## trigonal HfNb2N3 [P-3m1], in the TiNb2N3 lattice
GGA-PBE results
D(E) averaged from about 0.2 eV below to about 0.2 eV above EF: 0.405 states/eV per atom

## tetragonal IrAl2 [P4/mmm], under uniaxial strain of +1% in the [110] direction
GGA-PBEsol results
remark: without LO-TO splitting
highest-frequency Γ mode without LO–TO splitting: 381 cm⁻¹

## hexagonal Fe2CoNi [P-6m2]
MEAM (force field) results
volume: 11.4 A^3/atom

## orthorhombic AuCuO [Cmme], under an applied pressure of 3 GPa
HSE06 results
calculated Eg: 1.26 eV